Simulation summary

Within DFT-r2SCAN, a neutral Pt antisite on the In site (PtIn) in SrPt2ZnIn (I-4m2) (periodic cell with 25 atoms) is found to have a mean outward NN displacement Δr around the defect of -0.065 Å and a maximum atomic displacement in the host lattice of 0.142 Å.
Sc3Pd2Al3Si (P-62m) was studied in DFT-PBEsol, where its volume equals 17.2 Å3/atom.
Sr2Rh5Ge4 (Fmmm) was studied in r2SCAN+SOC, where its electronic density of states near the Fermi level (within about 0.4 eV) equals 0.380 states/eV per atom.
Within DFT-r2SCAN, GeSi3C3Sn (Amm2) is found to have a unit-cell parameter a of 3.337 Å, a b-axis lattice constant of 6.883 Å, a cell parameter along the c axis of 9.761 Å, a density of 4.616 g/cm³, an average nearest-neighbor distance ⟨d_NN⟩ of 1.974 Å and a min. internuclear distance of 1.884 Å.
Within DFT-HSE06, LaCr2SiGeC (P4mm) is found to have a calculated E_g of 0.00 eV.
Within PET-OMAD-S (machine-learned potential), a neutral C monovacancy (VC) (site 1 of 3) in TaNb4C5 (R-3m) (40-atom supercell, elemental reference states) is found to have a ΔE_f of -0.08 eV.
Within r2SCAN+D3(BJ), Na replacing Ca (NaCa) in BaCaZnIn (F-43m) (substituted fraction x = 1/8) (remark: doubtful) is found to have an electronic density of states near the Fermi level (within about 0.4 eV) of 0.700 states/eV per atom.
Within PBE0-1/3, Al replacing Co (AlCo) in Li2CoGeS4 (Pc) (substituted fraction x = 1/4) (remark: doubtful) is found to have a calculated maximum bandgap in the neighbourhood of the Fermi energy of 2.716 eV.
Within HSE12, the (010) surface of Fe2Pt2PdNi (Cm) (7.6 Å film) is found to have a magnetic moment of 1.47 μ_B/atom.
Within DFT-HSE06, In replacing Zn (InZn) in zinc dioxide (Pa-3) (substituted fraction x = 1/16) is found to have a unit-cell parameter a of 4.914 Å, an average nearest-neighbor distance at the 6-coordinate dopant site of 2.166 Å and a volumetric strain based on volume per atom of 1.733 %.
LiMgInO3 (010) (Imm2) (4.3 Å thick film) was studied in SCAN (remark: doubtful: it includes the strain energy of another functional's geometry), where its surface formation energy equals 1.05 J m⁻².
silver gallium ditelluride (R3m) was studied in DFT-PBEsol, where its calculated E_g equals 0.00 eV. Measurements on AgGaTe2 (chalcopyrite, I-42d) find a band gap of 1.35 eV.